First-principles data

| compound | space group | method | result |
|---|---|---|---|
| Ca3Th2PuN6 | C2/m, no. 12 | r²SCAN | electron effective mass m* along a direction tilted 8° from the reciprocal axis a* 5.7 mₑ; electron m* (∥ b) 9.4 mₑ; conduction-band effective mass at 8° from the c axis 16 mₑ |
| CsFePaO5 | C2/c | r2SCAN+U | effective mass of electrons at an angle of 15° to the crystallographic a axis 0.70 mₑ; electron m* (∥ b) 0.79 mₑ; me* at 15° from the ab-plane normal 1.9 mₑ |